Simulation summary

| crystal | system | theory | remark | Bader atomic charge q(Zn) in the electronic ground state [e] | Q_Bader of Zn (final state, incl. core-hole charge) [e] |
|---|---|---|---|---|---|
| bare amorphous InGaZnO4 | surface Zn atom (bonded to 3 O, and to F of the adsorbate; 1.6 Å below the adsorbate-free surface's top heavy atom) beside intact adsorbed BF3, coverage 0.86 per nm² | r²SCAN on r²SCAN+rVV10 geometries | one small patch, and a learned potential made the glass | 1.35 | 1.95 |